First-principles data

compound & symmetry & system & functional & remark & result & experiment \\
\hline
Hf$_2$S$_4$Se$_2$Zr & - & nanosheet & HSE06@PBE & - & calculated bandgap energy 1.63 eV & - \\
CsI & Fm-3m & (001) surface, 15.6 Å film & PET-OMat-S (machine-learned potential) & - & surface formation energy 0.06 J/m2 & - \\
cubic SrTiO3 & Pm-3m & In substituting for Ti, 25% In & PBEsol & doubtful & M$_{tot}$ per cell 0.218 μ_B; maximum atom-resolved spin moment 0.019 μ_B & - \\
BiS$_3$Sb & C2, no. 5 & neutral Sb$_{\mathrm{Bi}}$, 30-site supercell & PBEsol & - & average nearest-neighbor outward relaxation at the defect site -0.021 Å; largest host-atom relaxation distance 0.390 Å & - \\
GaAl4P3As2 & Imm2 & (100) surface, 5.9 Å film & revPBE & - & ionization potential 5.39 eV & - \\
AlInO$_3$ & C2/m, no. 12 & (001)-oriented surface, 11.7 Å slab & PBE+D3(BJ) & doubtful: it includes the strain energy of another functional's geometry & surface formation energy 1.67 J/m2 & - \\
In6As3SbP2 & P31m & (10-10) surface, 12.9 Å film & PBEsol & - & mean nearest-neighbour (NN) spacing 2.579 Å; film thickness measured between the outermost atomic centers 11.32 Å; min. internuclear distance 2.490 Å & - \\
L10 AgAu & - & - & EAM (force field) & - & volume 16.8 Å3/atom & - \\
cadmium(II) sulfide & P6$_3$/mmc, no. 194 & (10$\bar{1}$0)-oriented surface, 9.9 Å slab & PBEsol & - & ionization potential 5.71 eV & CdS (P63mc): ionisation energy 7.21 eV \\
TiW & Cmmm & (100) surface, 7.9 Å film & r²SCAN & - & density of states within about 0.2 eV of the Fermi energy 1.200 states/eV per atom & - \\
magnesium metagermanate & C2/m, no. 12 & (100)-oriented surface, 12.4 Å slab & HSE06 & - & EA 4.46 eV & - \\
GeSi$_4$ & Cm, no. 8 & neutral Si$_{\mathrm{i}}$, 30-site supercell & PBE & - & largest host-atom relaxation distance 0.189 Å & - \\